ωB97M-V//ωB97X-D3(BJ) predicts that the gas-phase release of a singly charged fluorine cation from TaF₄Cl⁺ to form TaF₃Cl (remark: not checked against measurements) has a dissociation energy at 0 K of 11.96 eV.

ωB97M-V//ωB97X-D3(BJ) gives the gas-phase dissociation Mn(O2CH)2⁺ → Mn(O2CH) + O2CH⁺ (rearranged) (remark: not checked against measurements) a dissociation energy at 0 K of 3.56 eV.

ωB97M-V//ωB97X-D3(BJ) gives the gas-phase dissociation TiCl3(NHtBu)⁻ → TiCl3⁻ + NHtBu (remark: not checked against measurements) a dissociation energy at 0 K of 3.38 eV.

ωB97M-V//ωB97X-D3(BJ) predicts that loss of C₂H₄ from gas-phase CuCl(C₂H₄)⁺ to form CuCl⁺ (remark: not checked against measurements; unsure, as CCSD(T) disagrees; the double hybrid and the other functionals disagree) has a dissociation energy at 0 K of 2.17 eV.

ωB97M-V//ωB97X-D3(BJ) predicts that the gas-phase dissociation guan⁻ → (CH3)2NC(N)NCH(CH3)2⁻ + iPr (parent molecule: the neutral radical of the N,N'-diisopropyl-2-dimethylamidoguanidinato ligand) (remark: not checked against measurements) has a dissociation energy at 0 K of 3.19 eV.

ωB97M-V//ωB97X-D3(BJ) predicts that the unimolecular decomposition GeF₂Cl₂⁻ → F⁻ + GeFCl₂ in vacuum (remark: not checked against measurements) has a dissociation energy at 0 K of 3.69 eV.

ωB97M-V//ωB97X-D3(BJ) predicts that the gas-phase dissociation C3F3⁺ → CF2 + C2F⁺ (parent molecule: trifluoropropargyl radical) (remark: not checked against measurements) has a dissociation energy at 0 K of 6.93 eV.

ωB97M-V//ωB97X-D3(BJ) gives Nb⁺ formation from Nb(SH)⁺ via SH loss in the gas phase (remark: not checked against measurements; an atom's spin-orbit lowering may be too small) a dissociation energy at 0 K of 3.19 eV.

ωB97M-V//ωB97X-D3(BJ) gives the gas-phase dissociation TeMe(NCO)⁻ → TeMe⁻ + NCO (remark: not checked against measurements) a dissociation energy at 0 K of 2.30 eV.

ωB97M-V//ωB97X-D3(BJ) predicts that the gas-phase dissociation V(NMe2)⁺ → V + NMe2⁺ (remark: not checked against measurements; a ground state's spin is unsure; the ion is taken intact, though it has a lower isomer) has a dissociation energy at 0 K of 5.53 eV.

ωB97M-V//ωB97X-D3(BJ) predicts that bond cleavage in gaseous SiCl₃⁻ yielding SiCl₂⁻ and a neutral Cl atom (remark: not checked against measurements) has a dissociation energy at 0 K of 4.65 eV.

ωB97M-V//ωB97X-D3(BJ) gives the gas-phase dissociation SnMeCl⁻ → SnMe + Cl⁻ (remark: not checked against measurements) a dissociation energy at 0 K of 1.58 eV.